* RbKNaSb [F-43m], (110) surface, 8.6 Å film: HSE06 mean nearest-neighbor separation 3.345 Å, separation of the film's two opposite outermost atomic planes 9.025 Å, smallest interatomic separation 3.201 Å
* tetragonal Mn3Ba2As2O2 [I4/mmm], (100) facet, 5.9 Å film: PBEsol (remark: not the ground state) mean nearest-neighbor separation 2.287 Å, separation of the film's two opposite outermost atomic planes 4.050 Å, smallest interatomic separation 1.953 Å
* tetragonal ScYSi [I4/mmm], (100) facet, 8.3 Å film: r²SCAN mean nearest-neighbor separation 2.853 Å, separation of the film's two opposite outermost atomic planes 6.962 Å, smallest interatomic separation 2.712 Å
* LaAuCu2, (11-20) film, about 9 Å thick (on the ordered crystal's own axes), with Pt for the outermost Au: PBEsol mean nearest-neighbor separation 2.588 Å, distance between the outermost atomic planes 6.345 Å, distance from a substituted site to the nearest host atom in the film 2.501 Å
* SrGe2 [R-3m], (11-20) surface, 6.2 Å film: r²SCAN mean nearest-neighbor separation 2.695 Å, separation of the film's two opposite outermost atomic planes 4.530 Å, smallest interatomic separation 2.469 Å
* orthorhombic AlGa3P3As [Pmm2], (010) facet, 9.7 Å film: HSE06 mean nearest-neighbor separation 2.361 Å, separation of the film's two opposite outermost atomic planes 8.421 Å, smallest interatomic separation 2.319 Å
* ThRuSi3 [I4mm], (100) surface, 8.4 Å film: r²SCAN mean nearest-neighbor separation 2.496 Å, separation of the film's two opposite outermost atomic planes 6.458 Å, smallest interatomic separation 2.290 Å
* orthorhombic Mo3Ti [Cmmm], (010) facet, 11.2 Å film: r²SCAN mean nearest-neighbor separation 2.683 Å, separation of the film's two opposite outermost atomic planes 9.109 Å, smallest interatomic separation 2.648 Å
* hexagonal AlCrZrC [P-6m2], (11-20) facet, 7.7 Å film: PBEsol mean nearest-neighbor separation 2.174 Å, separation of the film's two opposite outermost atomic planes 6.538 Å, smallest interatomic separation 1.898 Å
* La3In2Ga2 [C2/m], (010) surface, 6.2 Å film: r²SCAN mean nearest-neighbor separation 2.880 Å, separation of the film's two opposite outermost atomic planes 4.588 Å, smallest interatomic separation 2.563 Å
* monoclinic BiCaS2Cl [C2/m], (100) facet, 19.7 Å film: r²SCAN mean nearest-neighbor separation 2.646 Å, separation of the film's two opposite outermost atomic planes 18.37 Å, smallest interatomic separation 2.450 Å
* tetragonal La2AsSe [P4/mmm], (110) facet, 15.2 Å film: r²SCAN mean nearest-neighbor separation 3.016 Å, separation of the film's two opposite outermost atomic planes 12.42 Å, smallest interatomic separation 2.927 Å